Computed values

According to MACE-MPA-0 (machine-learned potential), OsNiF6 [R-3, no. 148] has an average volume per atom of 13.0 Å³/atom.
According to DFT (r2SCAN), TaNb3Co4P4 [Pm, no. 6] has an average volume per atom of 12.6 Å³/atom.
At the DFT-PBEsol level, WMoPt2 [Cmmm] shows an average volume per atom of 15.0 Å³/atom.
According to DFT (r2SCAN), Ti2Co4InAl [P4/mmm, no. 123] (remark: doubtful) has an average volume per atom of 13.2 Å³/atom.
According to DFT-PBEsol, Tl2SbBi [Ima2, no. 46] has an average volume per atom of 38.5 Å³/atom.
At the DFT (r2SCAN) level, Pb4SnS2Se3 [R-3m] shows an average volume per atom of 27.9 Å³/atom.
At the hybrid DFT (HSE06) level, Cu2Ag6In [Immm] shows an average volume per atom of 17.0 Å³/atom.
At the PET-OMat-S (machine-learned potential) level, Mg8SeTe7 [Fmm2] (+0.75% biaxial strain in the (100) plane) shows an average volume per atom of 33.8 Å³/atom.